First-principles data

With r²SCAN, we obtain for an isolated 1.05 nm thick (110) slab of RhAl intermetallic in Pm-3m (5 atomic layers, with 8 N atoms/nm² adsorbed in an ordered layer on the top face, 300 K, current along [001], by projection on atomic spheres) (remark: magnetic here, unlike the bulk, perhaps spuriously; functionals differ widely on its moments; the adsorbed layer is unstable against desorbing as molecules) a share of the ballistic conductance (on the adsorbed N) of 8.2 %, a share of the ballistic conductance (layer 1 from the top, Al/Rh) of 23.6 %, a share of the ballistic conductance (layer 2 from the top, Al/Rh) of 13.5 %, a share of the ballistic conductance (layer 3 from the top, Al/Rh) of 11.4 %, a share of the ballistic conductance (layer 4 from the top, Al/Rh) of 15.7 % and a share of the ballistic conductance (layer 5 from the top, Al/Rh) of 27.6 %. With rev-vdW-DF2, we obtain for the elementary step Ti(NH3)I4* → Ti(NH3)I3* + I* at the N/Ti-terminated (100) surface of TiN (remark: this method puts whole depositions too far uphill) a reaction energy (each species adsorbed separately) of 0.21 eV. With TASK on r²SCAN+rVV10 geometries, we obtain for a short-circuited SrNbO3/KNbO3/SrNbO3 (001) capacitor with a tetragonal P4mm film and SrO-terminated electrodes (17 cation planes thick, ending in NbO2, cubic perovskite SrNbO3 strained to fit the film, abrupt single-domain model) (remark: the same calculation in r2SCAN+rVV10 missed its lab check; sensitive to the k-mesh; carriers spilled into the film in r2SCAN+rVV10, so barriers and fields reflect a pinned band edge, not the interface; rough, as the potential in the film isn't linear; includes any change in the interface's bonding) a change in the electron barrier on polarization switching (pointing away from the electrode minus toward it) of -0.11 eV. With r²SCAN-D4//ωB97X-D3(BJ), we obtain for the gas-phase ion-pair formation e⁻ + GeH3(SiMe3) → GeH2(SiMe3)⁺ + H⁻ + e⁻ (remark: not checked against measurements) a thermochemical threshold energy at 0 K of 9.69 eV. Calculations on molecular O2 trapped interstitially in an amorphous In/Ga/Zn oxide, In:Ga:Zn = 3:1:2 (at a site beside a void where it rests at charge 0 as a triplet O2 molecule, with O bonded to no metal, and O bonded to no metal) with HISS (remark: a learned potential made the glass; not checked against measurements, and a related check on crystals missed; one site in one model; includes a lasting rearrangement of the glass) yield an effective correlation energy U of 1.13 eV. With GGA-PBEsol, we obtain for Ti_2 on fully CH3-terminated Si(111) (one CH3 on each top Si atom) (lowest form found, unreacted with the surface) (remark: the same calculation in r2SCAN+rVV10 missed its lab check; an atom lies within the surface; may include a change of the surface itself; rests on an intact structure that is metastable against reacting with the surface; the flat form isn't level) a binding energy per atom against isolated adatoms (positive if bound) of -0.36 eV and an energy to detach one atom as an isolated adatom of -0.72 eV. Calculations on the second transition state in the aqueous cleavage of the Si-N bond of Si(NH2)(OH)2-NH2 (a cluster model of silicon nitride) by water (helped by H3PO4) (3 further explicit waters, etchant at 1 mol/L, associative path; at this point: H transfer) with ωB97M-V/SMD//B3LYP-D4 yield a Si-N Wiberg bond order (bond to the leaving group) of 0.42, an intrinsic atomic orbital charge on the central Si of 1.83 e and an intrinsic atomic orbital charge on the leaving N of -0.77 e. With r²SCAN, we obtain for Fe on Al's site in Al in Fm-3m a local moment on the solute of 2.2 μB and a change in the total moment from the defect of 1.9 μB. With LAK on r²SCAN geometries, we obtain for an O atom (bonded to 3 In and 1 Zn; 3.06 Å from the defect) at an O vacancy (charge 0; the missing O was bonded to 3 In; nearest metals In at 2.0 Å, Zn at 2.2 Å, In at 2.4 Å, In at 2.5 Å and In at 2.9 Å) in amorphous oxide with a metal composition of In:Ga:Zn = 5:1:3 (remark: such values missed their lab check; a learned potential made the glass; the structure isn't a minimum in HSE06; it may ionize in a larger cell) a quadrupole coupling C_Q of ¹⁷O of 2.61 MHz. With GGA-PBEsol, we obtain for interfacial O at coincident Ru(0001)/TaN(0001) (WC type, N-terminated) (one solute atom per 1.01 nm², matched at 16:13 surface cells, rotated by 13.9°, TaN strained by 2.2% and 2.2%) (remark: the same calculation in r2SCAN missed its lab check; an idealized interface, with no sites tried inside the TaN; the fracture surfaces are metastable) a Rice-Wang change in the work of separation per solute atom (negative if embrittling) (solute on the TaN fracture surface) of -2.73 eV. Calculations on an O atom (bonded to 1 Si at 1.64 Å and 1 Hf at 1.96 Å with an angle of 128°; 2.0 Å into the amorphous SiO2 from the SiO2/HfO2 interface nearest the channel's upper face) in a stack of HfO2/SiO2 on a (001)-oriented silicon substrate with PBEsol ΔSCF on HSE06 geometries (remark: atoms' shifts narrowly missed their lab check; one small model of the interface; a final state kept from drawing electrons into an empty level) yield a core-level O 1s binding-energy shift (relative to the mean line inside the amorphous SiO2 on the channel's upper face) of -0.66 eV, an initial-state part of the O 1s shift (relative to the mean line inside the amorphous SiO2 on the channel's upper face) of -0.14 eV and a final-state (screening) part of the O 1s shift (relative to the mean line inside the amorphous SiO2 on the channel's upper face) of -0.52 eV. Calculations on NEt3 adsorbed on bare θ-TaN(0001), ending in Ta (coverage 1.12 per nm², intact) with r²SCAN+rVV10 (remark: this method missed its lab check; the surface is metastable, as it has a lower form) yield an adsorption energy (negative if bound) of -1.32 eV. Calculations on a Ga atom (bonded to 4 O; to 5 O without the defect; 3.23 Å from the defect) at an O vacancy (charge 0; the missing O was bonded to 4 In; nearest metals In at 1.9 Å, In at 2.1 Å, In at 2.3 Å, In at 3.0 Å and Ga at 3.2 Å) in amorphous In-Ga oxide (In:Ga = 3:1) with LAK on r²SCAN geometries (remark: such values missed their lab check; a learned potential made the glass; it may ionize in a larger cell; the sign means little, as η is near 1) yield a quadrupole coupling C_Q of ⁷¹Ga of 13.7 MHz. Calculations on MoCl5 adsorbed on a full inhibitor layer of pinacolborane (bound by HBpin + H* → BC6H12O2* + H2; 1.7 per nm²), less one molecule per cell, on a-Si3N4 surface bearing 4.3 NH2 groups and 4.3 NH groups per nm² (1.16 nm² cell) with transition-state theory on rev-vdW-DF2//r²SCAN+rVV10 (remark: not checked against measurements; one patch of a glass that a learned potential made; the slab has a lower form; with estimated vibrations) yield a Arrhenius activation energy of molecular desorption (400 °C) of 1.40 eV, a log10 of the rate constant of molecular desorption in s⁻¹ (250 °C) of 6.3, a log10 of the rate constant of molecular desorption in s⁻¹ (400 °C) of 9.3 and a log10 of the rate constant of molecular desorption in s⁻¹ (550 °C) of 11.2. Calculations on gaseous GeCl2(SMe2) (name: dichloro(dimethyl sulfide)germanium) with PBE0-D3(BJ)//ωB97X-D3(BJ) (remark: not checked against measurements) yield a vertical ionization energy of 8.77 eV, an adiabatic ionization energy of 8.25 eV, an adiabatic electron affinity (the anion is in loosely held pieces) of 0.95 eV and an anion vertical detachment energy (the anion is in loosely held pieces) of 1.97 eV. Calculations on a Zn atom (bonded to 4 O at 1.96 to 2.08 Å) in reduced-density amorphous InGaZnO4 (ρ = 5.24 g cm⁻³) (defect-free, quenched sample 2) with r²SCAN (remark: such values missed their lab check; a learned potential made the glass) yield a quadrupole coupling C_Q of ⁶⁷Zn of 25.7 MHz and a field-gradient asymmetry η of 0.13. With GGA-PBEsol, we obtain for Nd/F co-substituted anatase TiO2 with 1 Nd on the Ti sublattice and 1 F on the O sublattice per 8 f.u. (lowest arrangement found, stress-free, space group Cm, the ideal anatase cell's axes a ≤ b, single domain at 0 K and fixed strain) (remark: the same calculation in r2SCAN+rVV10 missed its lab check; a very soft mode makes the permittivity uncertain along one axis; functionals disagree over twofold along one direction; the cell is polar, so this may be a frozen ferroelectric's response) a lowest principal static permittivity of 26.0, a middle principal static permittivity of 40.1 and a highest principal static permittivity of 488. With PBEsol ΔSCF on r²SCAN+rVV10 geometries, we obtain for a Si atom (in C2H6NSi; bonded to H, N and C, and to O of the surface) of the adsorbed product of the step O-SiH(NMe2)2* → O-SiH(NMeCH2)* + HNMe2 (earlier: SiH(NMe2)3 binds at O-H and loses NMe2 as HNMe2) on silanol-terminated SiO2 (α-cristobalite, (101) face) with 4.9 single ≡Si–OH sites per nm² (coverage 0.61 per nm²) (remark: its lab check passed, but had no case like this; the product may have lower forms) a core-level Si 2p3/2 binding energy (from the vacuum level of the adsorbate-free surface, calibrated to one measured line) of 107.45 eV and a core-level Si 2p3/2 binding-energy shift (relative to the substrate's own line) of -0.96 eV. With HSE06 on r²SCAN geometries, we obtain for an H atom (of a hydroxyl; nearest O at 0.984 and 1.78 Å; its O has Ga at 1.90 Å (which has 4 O), In at 2.61 Å (6 O)) at interstitial H (charge +1; as a hydroxyl; nearest metals Ga at 2.4 Å, In at 2.6 Å, In at 2.7 Å, In at 2.8 Å and In at 3.1 Å) in amorphous oxide with a metal composition of In:Ga:Zn = 2:1:3 (remark: such values missed their lab check, which had only other elements; a learned potential made the glass) a quadrupole coupling C_Q of ²H of 0.232 MHz and a field-gradient asymmetry η of 0.08. With HSE06 on r²SCAN+rVV10 geometries, we obtain for a free-standing (011) film of 8 cation layers cut from polar orthorhombic (Pca21) ZrO2 (polar axis c, with 1 × (O²⁻ added on the positive face and O²⁻ taken off on the negative face) per 38 Å² cell) (remark: not checked against measurements) an energy of the crystal that it was cut from relative to the bulk monoclinic (P21/c) phase of 62.7 meV per cation. Calculations on tetragonal (P4mm) KNbO3(001) sandwiched between short-circuited V(001) electrodes (17 cation planes thick, ending in NbO2, bcc V strained to fit the film, abrupt single-domain model) with r²SCAN+rVV10 (remark: this method missed its lab check; the electrode is strained by up to 5.8%; sensitive to spin; carriers spilled into the film in r2SCAN+rVV10, so barriers and fields reflect a pinned band edge, not the interface; includes any change in the interface's bonding) yield a change in the electron barrier on polarization switching (pointing away from the electrode minus toward it) of 0.73 eV, a change in the electron barrier on polarization switching (pointing away from the electrode minus toward it, scaled to a thick film) of 1.01 eV and an effective screening length of 0.118 Å. Calculations on a single Ru adatom on W(110) with Sn in a quarter of its top layer with transition-state theory on PBEsol with r²SCAN+rVV10's prefactor (remark: not checked against measurements; the added element's arrangement is assumed) yield a rate per path of hopping in the easiest direction (25 °C) of 6.2e-14 s⁻¹, a rate per path of hopping in the easiest direction (100 °C) of 7.7e-09 s⁻¹, a rate per path of hopping in the easiest direction (250 °C) of 0.0049 s⁻¹ and a rate per path of hopping in the easiest direction (400 °C) of 8.1 s⁻¹. Calculations on Cu_4 cluster on 1L-MoTe2 (lowest form found, unreacted with the surface) with HSE06+D3(BJ)//r²SCAN+rVV10 (remark: the same calculation in r2SCAN+rVV10 missed its lab check) yield a binding energy per atom against isolated adatoms (positive if bound) of 0.47 eV, a binding energy per atom against free atoms (positive if bound) of 2.09 eV and an energy to split into adsorbed clusters of 2 and 2 atoms of 1.23 eV. Calculations on a free pair of neutral nickel and bismuth atoms (lowest electronic state found, relative to the separate atoms) with scalar-relativistic CCSD(T) (remark: not checked against measurements; lacks spin-orbit coupling, which matters here; less sure, as one determinant describes the pair poorly) yield an interaction energy (2 Å apart) of 0.134 eV. Calculations on the titanium–vacancy complex (Ti_In–Vac_In) in c-In2O3 (in its lowest form at each charge) with DD-r²SCAN (remark: not checked against measurements) yield a relaxation volume (charge -2, Fermi level at the valence band top) of -1.4 Å³, a relaxation volume (charge -2, Fermi level at the conduction band bottom) of -12.8 Å³, a slope of the formation energy with tensile biaxial strain in the (001) plane (charge -2, Fermi level at the valence band top, minimum over orientations) of -36 meV/%, a slope of the formation energy with tensile biaxial strain in the (001) plane (charge -2, Fermi level at the valence band top, maximum over orientations) of 53 meV/%, a slope of the formation energy with tensile strain under uniaxial stress along [110] (charge -2, Fermi level at the valence band top, minimum over orientations) of -27 meV/% and a slope of the formation energy with tensile strain under uniaxial stress along [110] (charge -2, Fermi level at the valence band top, maximum over orientations) of 45 meV/%. With r²SCAN+rVV10//rev-vdW-DF2, we obtain for the CH3* adlayer on hexagonal MoSi2(10-11) (Si termination) (1.07 nm² cell) (remark: not checked against measurements; the surface itself rearranges) a mean adsorption energy per adsorbate (negative if bound) (8.4 per nm²) of -2.14 eV, a mean adsorption energy per adsorbate (negative if bound) (9.4 per nm²) of -2.06 eV and a mean adsorption energy per adsorbate (negative if bound) (11.2 per nm²) of -1.84 eV. Calculations on the gas-phase dissociation SiMe(vinyl) → SiMe + C2H3 with CCSD(T)//ωB97X-D3(BJ) (remark: not checked against measurements) yield a bond dissociation energy at 0 K of 3.63 eV. With DFT-LDA, we obtain for polar o-HfO2 with 6.25% of the cations replaced by Fe and 1.56% of the O sites left vacant as compensation (stress-free, one quasi-random Hf30Fe2O63 cell, single domain, axis 1 the long one and 3 along the polarization as counted from fluorite) (remark: not checked against measurements) a piezoelectric constant e33 of -1.69 C/m², a piezoelectric constant e31 of -1.83 C/m², a piezoelectric constant e32 of -1.63 C/m², a piezoelectric constant e15 of -0.27 C/m² and a piezoelectric constant e24 of 0.65 C/m². Calculations on an yttrium-on-aluminum substitution (Y_Al) in L12 Al3Sc in Pm-3m with r²SCAN (remark: not checked against measurements) yield a lowest principal value of the elastic dipole (positive if it expands the crystal) of 10.9 eV, a middle principal value of the elastic dipole (positive if it expands the crystal) of 12.3 eV and a highest principal value of the elastic dipole (positive if it expands the crystal) of 12.3 eV. With r²SCAN+rVV10, we obtain for a surface Al atom (bonded to 6 Ni and 4 Al, and to I of the adsorbate; 0.1 Å above the adsorbate-free surface's top heavy atom; one of 2 alike) beside intact adsorbed TiI4 on bare NiAl(110) (coverage 1.08 per nm²) (remark: at best metastable, as a reacted form is lower) a shortest bond length Al-Ni of 2.47 Å, a longest bond length Al-Ni of 2.58 Å, a shortest bond length Al-Al of 2.83 Å, a longest bond length Al-Al of 2.98 Å and a bond length Al-I (to the adsorbate) of 2.95 Å. Calculations on TiCl3/C54-TiSi2(111) (Si-terminated) with rev-vdW-DF2 (remark: this method missed its lab check on binding energies) yield a harmonic free energy of adsorption at 10 Pa (200 °C) of -0.64 eV, a harmonic free energy of adsorption at 10 Pa (300 °C) of -0.38 eV and a harmonic free energy of adsorption at 10 Pa (400 °C) of -0.13 eV. Calculations on near-interfacial oxygen vacancy in the Al2O3/GaN(0001) system (0.8 Å into the amorphous Al2O3 from interface 1, the Ga face, (0001), of GaN against Al2O3, at a site bonded to 2 Al + 1 Ga, Fermi level at the VBM of GaN, against O2 molecules) with r²SCAN (remark: one site in one model; not checked against measurements) yield a formation energy (charge +1) of 4.07 eV and a formation energy (charge 0) of 5.36 eV.